DFT results

| crystal | space group | system | functional | remark | result |
|---|---|---|---|---|---|
| Al5BN3As3 | No. 156 | C at the N position (C_{N}) (site 1 of 3), substituted fraction x = 1/12 | DFT-r2SCAN | - | near-Fermi-level density of states (DOS, window half-width ≈ 0.4 eV) 0.067 states/eV per atom |
| MnAlTe4 | No. 10 | atomically thin sheet, 1-layer-thick film | mBEEF | doubtful: it includes the strain energy of another functional's geometry | E_f -0.3 eV per atom |